Computed values

compound & symmetry & theory & result \\
\hline
Ba2Ag(BO3)2 & C2/m & r2SCAN & mean Bader charge (Ag) 0.93 e; mean Bader charge (Ba) 1.63 e; mean Bader charge (B) 2.39 e; mean Bader charge (O) -1.50 e \\
Cu3Ti(PO4)4 & Pm & r2SCAN & mean Bader charge (Cu) 1.39 e; mean Bader charge (Ti) 2.40 e; mean Bader charge (P) 3.88 e; mean Bader charge (O) -1.38 e \\
double perovskite Cs$_2$NaYCl$_6$ & - & r2SCAN+rVV10 & mean Bader charge (Cs) 0.88 e; mean Bader charge (Na) 0.88 e; mean Bader charge (Y) 2.17 e; mean Bader charge (Cl) -0.80 e \\
La2UO6 & Immm & r2SCAN & mean Bader charge (La) 2.17 e; mean Bader charge (U) 2.97 e; mean Bader charge (O) -1.22 e \\